Q: What does optB86b-vdW give for IrSr3 in Cmcm?
A: The net moment is 0.00 μB per atom.

Task: estimate the r2SCAN meta-GGA result for Ru5Si3 in P4/mmm.
Answer: net moment 0.00 μB per atom

Q: What does r2SCAN meta-GGA give for BeSiO3 in Aem2?
A: The net moment is 0.00 μB per atom.

Q: What does r2SCAN meta-GGA give for Nb2TiZrCa4O12 in P-1?
A: The net moment is 0.10 μB per atom.